Calculated properties

α-aluminum(III) oxide in No. 167, ruthenium dopant on an aluminum site (Ru_Al), charge +2, spin 3/2, about C3 symmetry, nucleus: O with 3 Al at 1.91 to 2.08 Å and 1 Ru at 1.96 Å, 1.96 Å from the atom with the most spin, mean of 3 alike by r2SCAN on HSE06 geometries (remark: in a test radical the isotropic part was over 25% off the all-electron value) => isotropic hyperfine interaction with the oxygen-17 nucleus -3.76 MHz, A_dip(¹⁷O) (A∥ = A_iso + 2A_dip) 2.61 MHz
monoclinic hafnium(IV) oxide in No. 14, indium–copper defect pair (In_Hf–Cu_i), charge +1, spin 1/2, about C1 symmetry, nucleus: O with 1 Cu at 1.93 Å and 3 Hf at 2.15 to 2.21 Å, 1.93 Å from the atom with the most spin by DD-PBE0 on HSE06 geometries => isotropic hyperfine interaction with the oxygen-17 nucleus -40.0 MHz, A_dip(¹⁷O) (A∥ = A_iso + 2A_dip) -16.2 MHz, eQV_zz/h at the ¹⁷O nucleus -3.19 MHz, atomic spin population (Voronoi partitioning) 0.089 electrons
baddeleyite (zirconium(IV) oxide), carbon–lanthanum defect pair (C_O–La_Zr), charge 0, spin 1/2, on the O site with 4 Zr at a mean 2.21 Å, about C1 symmetry, nucleus: O with 4 Zr at 2.13 to 2.39 Å, 2.63 Å from the atom with the most spin by PBEsol on HSE06 geometries => isotropic hyperfine interaction with the oxygen-17 nucleus -8.60 MHz, A_dip(¹⁷O) (A∥ = A_iso + 2A_dip) -4.11 MHz, eQV_zz/h at the ¹⁷O nucleus -1.25 MHz, atomic spin population (Voronoi partitioning) 0.028 electrons